r²SCAN + one-dimensional multiphonon theory with HSE06 coupling predicts that a pair made of an As-on-Si substitution and a Cl-on-C substitution (AsSi–ClC) in 4H-silicon carbide (h site of Si, k site of C, net magnetization 0 μB in the +2 charge state and 1 μB in the +1 charge state, +1 charge state in a metastable structure) (remark: other routes probably dominate; such values missed their lab check badly, and real capture can be far faster) has a σp(T = 300 K) for direct multiphonon capture of a hole at a defect of charge +1 of 1.8e-24 cm².